DFT results

## Zn2BaO3 (Cmc2_1)
r²SCAN results
total magnetic moment per atom: 0.00 μB/atom

## (1 1 1) cobalt chromate surface (Cmcm)
r²SCAN results
surface energy: 0.61 J/m²

## hexagonal strontium nickelate
r2SCAN+U results
calculated smallest valence-to-conduction band separation at the same k-point: 1.95 eV

## HgCu4Th (F-43m)
r²SCAN results
bulk modulus B: 126 GPa

## barium manganese arsenide (I4/mmm)
r²SCAN results
total magnetic moment per atom: 0.00 μB/atom

## Fe4CaB4 (P4_2/n)
r²SCAN results
highest magnetic moment on any atom: 1.82 μ_B
spontaneous magnetization: 0.00 T
modulus of the electron spin polarization P(E_F): 0.00 %
energy change from FM to the most stable non-FM ordering: -98.7 meV per magnetic atom

## AlFeHf (Cmcm), double counting: fixed, bands: pbesol, kelvin: 600
PBEsol+DMFT at 600 K with a fixed double counting, paramagnetic results
band gap of the paramagnetic state from DMFT: 0.0 eV
DMFT mass enhancement 1/Z: 2.10
DMFT-calculated electronic heat capacity coefficient per f.u.: 22.0 mJ/(mol K²)
long-lived local magnetic moment (DMFT): 0.98 μ_B
largest DMFT instantaneous local moment m_inst along the spin quantisation axis: 2.02 μ_B

## (11-26) TbLi3Te3 surface (R-3)
r2SCAN+rVV10 results
surface energy: 0.44 J/m²